Calculated properties

We ran r2SCAN on HSE06 geometries on the C_N-B_Al associate in AlN (charge 0, spin 1/2, about C1 symmetry, nucleus: N with 4 Al at 1.89 to 1.91 Å, 3.03 Å from the atom with the most spin) and found that its ¹⁴N nuclear quadrupole coupling constant is 0.38 MHz and its site spin magnetisation (Voronoi-cell integration) is 0.054 electrons.